According to PBEsol, the band of the bend of OH bonded to Si (mixed with the motion of the slab's own bonds; the 3rd highest in wavenumber of 3 such; one mode per cell) at the reacting site before the step O-H* + Si(nPr)(OMe)3 → O-Si(OMe)3* + C3H8 on SiO₂ (amorphous, surface OH: 4.1 nm⁻²) (simulation cell of 1.5 nm²) (remark: not checked against measurements; one small patch, and a learned potential made the glass; less sure, as it couples to atoms that were held) has an IR band intensity per simulation cell (electric field along the surface normal) of 14 km/mol.